Computed values

DFT (PBE) predicts that Lu2Ni3Si5 (space group Ibam) (uniaxial strain ε = +2% along [010]) has a volume of 14.8 Å³ per atom.
r2SCAN meta-GGA gives MgGaAlSe4 (space group I-4) (2 GPa) (remark: without LO-TO splitting) a highest optical phonon frequency at Γ of 380 cm^-1.
PBE+U predicts that disilicon dinitride oxide (space group Imm2) has an electron effective mass of 0.55 m_0.
DFT-LDA gives CdMnSeTe (space group R-3m) a volume of 20.8 Å³ per atom.